Simulation summary

Compound, Symmetry, Case, Theory, Surface energy [J/m2]
ScSnO2, No. 166, (0001) surface plane, DFT-r2SCAN, 0.44
RbCd4As3, R-3m, (10-11) surface, r²SCAN+rVV10, 0.53